MgZn₅Te₆ [P3m1] | r²SCANh | calculated minimum vertical band gap 2.379 eV
GaSF [R3m] | DD-RSH-CAM | calculated minimum vertical band gap 5.761 eV
elpasolite Cs₂KScCl₆ | r²SCAN0 | calculated minimum vertical band gap 6.820 eV
MgCdHg₃Se₅ [R3m] | hybrid DFT (HSE06) | calculated minimum vertical band gap 0.557 eV